Simulation summary

PBE run on cubic Re3 Ru1 Ti4 (Im-3m, No. 229) finished: magnetic moment per atom = 0.00 μB per atom
r2SCAN run on NaV2O4 (P2/m) (remark: the magnetic order is undecided) finished: magnetic moment per atom = 0.43 μB per atom
optB86b-vdW run on rhombohedral B1 Cl1 O3 Si1 (R-3, No. 148) finished: magnetic moment per atom = 0.00 μB per atom
PBE run on monoclinic Ag1 As1 Hg1 S3 (Cc, No. 9) finished: magnetic moment per atom = 0.00 μB per atom